- HfF4 (bulk) in C2/c, etch reaction HfF4(s) + 4 H2O(g) → Hf(OH)4(g) + 4 HF(g): ωB97M-V//r2SCAN+rVV10 (remark: only r2SCAN+rVV10 has a lab check's verdict) ΔE_rxn per atom removed (overall reaction) 4.89 eV
- rhombohedral Bi2Te3 in R-3m, #166, Na_i, optimal growth conditions for doping, Na at -1.67 eV on a chemical-potential scale where the pure element is 0: r2SCAN+rVV10 with HSE06 band edges (remark: a lower state may be missing; not checked against measurements) defect formation energy ΔHD,q (q = +1, EF = EV) -0.03 eV, formation energy with the Fermi level at midgap 0.39 eV